Cl-doped 2H-WS2 (P63/mmc, 6.25% of S sites substituted, 2.3×10²¹ cm⁻³), layered bulk, neutral dopants in a periodic supercell, undoped r2SCAN+rVV10 lattice parameters, without SOC; LAK on r2SCAN+rVV10 geometries (remark: not checked against measurements; dopant states pin the Fermi level, so the carrier count is an estimate); share of the conduction band edge on Cl 3.9 %; spin splitting of the conduction band edge (minority minus majority) 0.131 eV